First-principles data

compound  system  method  result
Mg-doped tetragonal (P42/nmc) Hf0.75Zr0.25O2 with Mg on 3.12% of cation sites and compensating vacancies on 1.56% of O sites  stress-free, Hf23Zr8MgO63 SQS supercell, one configuration  r2SCAN+rVV10  effective coordination number around Mg 4.9; mean interatomic distance from Mg to its bonded neighbors 2.087 angstrom; effective coordination number around Hf 6.6; mean interatomic distance from Hf to its bonded neighbors 2.135 angstrom; effective coordination number around Zr 6.7; mean interatomic distance from Zr to its bonded neighbors 2.157 angstrom
tetragonal (P42/nmc) ZrO2 with Mg on 3.12% of the cation sites, compensating vacancies on 1.56% of the O sites and uncompensated vacancies on 1.56% of the O sites  stress-free, one quasi-random Zr31MgO62 cell  r2SCAN+rVV10  effective coordination number around Mg 5.2; mean interatomic distance from Mg to its bonded neighbors 2.103 angstrom; effective coordination number around Zr 6.6; mean interatomic distance from Zr to its bonded neighbors 2.153 angstrom; effective coordination number around O 3.4; mean interatomic distance from O to its bonded neighbors 2.152 angstrom